DFT results

Within r²SCAN+rVV10, the etch step Cl2(g) → Cl (held as an anion, near the surface but with no covalent bond to it) + Cl (on the site's own Si and its neighbour Ge), with the surface's Si-Ge parted (the first reaction of Cl2 near the Si-Ge back bond of (*Ge)2(*GeCl)SiCl; Ge in place of three of the site's Si neighbours) on Si(100)-(2×1), with one Cl on each dimer atom (1.18 nm² cell) (remark: this method missed its lab check on barriers; another bond may react more easily) is found to have a barrier height ΔE‡ above the adsorbed pre-reaction complex of 0.60 eV, a ΔE<sub>TS</sub> vs. isolated reactants of 0.39 eV, a reverse barrier of 0.56 eV and an overall energy barrier (largest rise from any state to a later one) of 0.60 eV.
Within rev-vdW-DF2//r²SCAN+rVV10, the etch step (*N)SiF3 + HF(g) → *NH + SiF4(g) (HF breaking the last Si-N back bond, with a neighbouring group of the surface as the proton's relay; once the site has reacted with 2 HF) on β-Si3N4(0001) with 6.0 OH and 6.0 NH per nm² (1.50 nm² cell) (remark: r2SCAN+rVV10 missed its lab check on barriers; a lower path may exist; the surface is metastable, as it has a lower form) is found to have a barrier height ΔE‡ above the adsorbed pre-reaction complex of 1.88 eV, a ΔE<sub>TS</sub> vs. isolated reactants of 1.27 eV and a backward barrier from the surface-bound products of 2.12 eV.